Computed values

[WC] (110)-oriented Ti2NbN3 surface in I4/mmm, tetragonal, 8.6 Å thin film: WF = 3.0 eV
[revPBE] (110)-oriented TaRuCoAl surface in P4mm, tetragonal, 8.8 Å thin film: WF = 4.5 eV
[DFT-r2SCAN] Pt2Mo-type VNi2 in Immm, (001) surface, 11.3 Å film: WF = 4.9 eV
[DFT-r2SCAN] Bi2Sb2SeTe5, neutral Te-on-Sb antisite (next to 6 Te) in a sheet, 20-atom cell (remark: doubtful): WF = 4.8 eV